Computed values

When In-substituted polar orthorhombic HfO2 with In on 6.25% of cation sites and 1.56% of the O sites vacant to compensate it (Hf30In2O63 SQS supercell, one configuration, matched to the polar phase's (001) plane at +2% biaxial strain, own lowest-energy orientation) is calculated with r2SCAN+rVV10 (remark: not checked against measurements), the energy difference from the polar Pca2_1 film, E − E_film(Pca2_1) is -14.9 meV per formula unit.

When Zr on Y's site next to a vacancy of O in cubic Y2O3 (Ia-3) (charge 0, spin 1/2, on the Y site with 6 O at a mean 2.28 Å, about C1 symmetry, nucleus: Y with 5 O at 2.23 to 2.32 Å, 4.3 Å from the atom with the most spin) is calculated with HSE06, the Voronoi spin population of the atom is 0.084 electrons, the atomic s spin population ρs (PAW sphere) is 0.007 electrons, the spin-up minus spin-down p occupation in the atom's PAW sphere is 0.018 electrons, the atomic d spin population ρd (PAW sphere) is 0.028 electrons and the f-electron spin density integrated over the atomic PAW sphere is 0.001 electrons.

When a H_{N} center in Si2CN4 (Aea2, orthorhombic) (Wyckoff 8b site, 1-fold coordinated by C, mean neighbour distance 1.21 Å) is calculated with HSE06 (remark: a charge may not be stable; the carriers may be the host's own), the lowest thermodynamically stable charge state is -3 e.

We ran rev-vdW-DF2 on H2 adsorbed on the MeCp-precovered Ru(0001) surface (2.5 MeCp/nm²) (supercell area of 1.59 nm²) (remark: this method missed its lab check on clean surfaces; an adsorbed state may be short-lived) and found that its chemisorption or physisorption energy (negative if bound) is -0.36 eV.

We ran DD-RSH-CAM on interstitial Pt in cubic BAs (F-43m) (remark: a lower state may be missing; this method missed its lab check on levels) and found that its no-phonon line energy for electron trapping by the defect in charge state +1 is 1.53 eV.

We ran DD-PBE0 on HSE06 geometries on Ga on As's site next to N on As's site in zinc-blende GaAs (F-43m) (charge +1, spin 1/2, about C1 symmetry, nucleus: As with 4 Ga at 2.44 to 2.47 Å, 4.16 Å from the atom with the most spin) and found that its arsenic-75 quadrupolar coupling constant CQ is 11.9 MHz and its Voronoi spin population of the atom is 0.045 electrons.

We ran r²SCAN on Mn on a Ni site at the Σ5 (310)[001] symmetric tilt grain boundary of CaF2-type NiSi2 (solute swapped for a Ni atom 3.5 Å from the plane of the boundary, one per 0.92 nm² of boundary area) (remark: not checked against measurements) and found that its energy change on moving the solute from a substitutional site in bulk NiSi2 to the segregation site is 0.59 eV.

When the homogeneous gas reaction NbI5 + SiCl3 → NbI4 + SiCl3I (abstraction route) is calculated with PW6B95-D3(BJ)//ωB97X-D3(BJ) (remark: the same calculation in ωB97M-V missed its lab check on transition metals' reaction enthalpies), the 298 K reaction enthalpy is -163.6 kJ mol⁻¹.

We ran r2SCAN molecular dynamics on the recoil ejection of F from the surface of initially bare Al(110), then modified (added F: 8.9 per nm²) (kick along the outward normal to the F atom, which has 1 F-Al bond to the surface and is outermost, 0.90 nm² cell at 0 K) (remark: this method missed its lab check on differences between elements' cohesive energies; from the kinematics of one elastic head-on hit from behind, so not a sputtering threshold) and found that its minimum He ion energy needed to transfer the threshold recoil energy is 14.5 eV, its minimum Ne ion energy needed to transfer the threshold recoil energy is 8.37 eV, its minimum Ar ion energy needed to transfer the threshold recoil energy is 9.57 eV, its minimum Kr ion energy needed to transfer the threshold recoil energy is 13.9 eV, its minimum Xe ion energy needed to transfer the threshold recoil energy is 18.9 eV and its electron energy at which the maximum energy transfer T_max equals the threshold recoil energy is 67.9 keV.

We ran CCSD(T)//ωB97X-D3(BJ) on the Co(CO)2(NO)⁻ + CO⁺ ion-pair channel of gas-phase Co(CO)3(NO) under electron impact (remark: not checked against measurements; some of this molecule's thresholds have a large triples correction) and found that its Eth (thermochemical, 0 K) is 13.91 eV.

When Ge_{Zr}-Mg_{Zr} in monoclinic ZrO2 (lowest-energy configuration for each charge state) is calculated with r²SCAN (remark: not checked against measurements), the relaxation volume of the defect with charge -2, electron chemical potential at the VBM is 0.1 Å³, the charge-state -2 relaxation volume, Fermi level pinned to the conduction band edge is -0.1 Å³, the dΔE_f/dε for (001) in-plane biaxial strain (positive in tension), q = -2, εF = 0 at the VBM is 127 meV/% and the dE_f/dε (uniaxial stress ∥ [100], tensile ε > 0, q = -2, EF = E_VBM) is -78 meV/%.

We ran transition-state theory with Eckart tunneling on PW6B95-D3(BJ)//ωB97X-D3(BJ) on the gas-phase reaction PtF6 + HI → PtF5I + HF (remark: the same calculation in ωB97M-V missed its lab check on rates; in ωB97M-V at 300 °C it's limited by collisions, so only an upper bound; one step's saddle wasn't found in DFT; overstated, as the saddle lies below the reactants; strong spin-orbit coupling is left out) and found that its decadic logarithm of the reaction rate constant in cm³ per molecule per second at 100 °C in the high-pressure limit is -9.6, its decadic logarithm of the reaction rate constant in cm³ per molecule per second at 200 °C in the high-pressure limit is -9.6, its decadic logarithm of the reaction rate constant in cm³ per molecule per second at 300 °C in the high-pressure limit is -9.5 and its decadic logarithm of the reaction rate constant in cm³ per molecule per second at 400 °C in the high-pressure limit is -9.5.

We ran HSE06 on a Pd_{Si} center in beta-Si3N4 (charge +1, spin 1/2, about Cs symmetry, nucleus: N with 3 Si at 1.73 to 1.74 Å, 4.51 Å from the atom with the most spin, mean of 2 alike) and found that its spin-up minus spin-down p occupation in the atom's PAW sphere is 0.025 electrons.

When gaseous Ti(NMe2)2 (name: bis(dimethylamido)titanium) is calculated with G0W0@ωB97X-D3(BJ)//ωB97X-D3(BJ) (remark: not checked against measurements), the BE of occupied level 13 (levels counted from the highest, degeneracies grouped) is 19.6 eV, the BE of occupied level 14 (levels counted from the highest, degeneracies grouped) is 22.7 eV and the BE of occupied level 15 (levels counted from the highest, degeneracies grouped) is 26.8 eV.

When a Cu_{i} center in periclase (MgO) (charge state +2, 1 unpaired electron, free-carrier scattering neglected, defect concentration 1 × 10²⁰ cm⁻³, T = 300 K, RTA) is calculated with r2SCAN + T-matrix and Boltzmann transport (remark: this method missed its lab check on dopants that give free carriers; the defect's scattering is probably a little low; leaves out scattering by the defect's spin or reorientation; may not be converged in the phonon mesh), the phonon frequency at 50% cumulative lattice thermal conductivity is 6.6 THz and the mean free path below which phonons carry 50% of the heat is 18 nm.

When the etch step (*O)3Si(OH) + HF(g) + NH3(g) → (*O)2SiF(OH) + *OH + NH3(g) (HF breaking the Si-O back bond, with NH3 as the proton's relay) on α-cristobalite SiO2(101) with 4.9 single silanols per nm² (1.63 nm² cell) is calculated with HSE06-D3(BJ)//r2SCAN+rVV10 (remark: not checked against measurements), the net reaction energy including product desorption, relative to the separated reactants is 0.06 eV and the minimum ΔE_rxn over the sites sampled (separated reactants → separated products) is -0.38 eV.